Calculated properties

baddeleyite-type HfO₂, Si_Hf-V_O complex, charge +1, spin 1/2, on the O site with 3 Hf at a mean 2.08 Å, about C1 symmetry, nucleus: O with 1 Si at 1.72 Å and 3 Hf at 2.23 to 2.58 Å, 3.86 Å from the atom with the most spin / r²SCAN on HSE06 geometries (remark: this charge is never the stable one; in a test radical the isotropic part was over 25% off the all-electron value) / isotropic ¹⁷O hyperfine coupling a -23.2 MHz / axial ¹⁷O hyperfine coupling b (A∥ = a + 2b) -4.65 MHz
alpha-Al₂O₃ (R-3c, rhombohedral), V_Al, charge 0, spin 3/2, about C3 symmetry, nucleus: O with 3 Al at 1.87 to 1.94 Å, with the most spin, mean of 3 alike / r²SCAN on HSE06 geometries (remark: the ground state is unsure; in a test radical the isotropic part was over 25% off the all-electron value) / isotropic ¹⁷O hyperfine coupling a -29.8 MHz / axial ¹⁷O hyperfine coupling b (A∥ = a + 2b) -36.7 MHz
α-quartz SiO₂, Oᵢ-Oᵢ complex, charge -1, spin 1/2, about C1 symmetry, nucleus: O with 2 Si at 1.61 to 1.64 Å, 2.42 Å from the atom with the most spin / r²SCAN on HSE06 geometries (remark: in a test radical the isotropic part was over 25% off the all-electron value) / isotropic ¹⁷O hyperfine coupling a -2.76 MHz / axial ¹⁷O hyperfine coupling b (A∥ = a + 2b) -4.93 MHz
β-Ga₂O₃, Zn_Ga, charge 0, spin 1/2, on the Ga site with 4 O at a mean 1.84 Å, about Cs symmetry, nucleus: O with 3 Ga at 1.84 to 1.92 Å, 2.78 Å from the atom with the most spin, mean of 2 alike / DFT-HSE06 / isotropic ¹⁷O hyperfine coupling a -2.68 MHz / axial ¹⁷O hyperfine coupling b (A∥ = a + 2b) -3.97 MHz / quadrupole coupling eQVzz/h of ¹⁷O 6.87 MHz / field-gradient asymmetry η 0.11 / net spin on the atom (in its Voronoi cell) 0.020 electrons / net s spin on the atom (in its PAW sphere) 0.001 electrons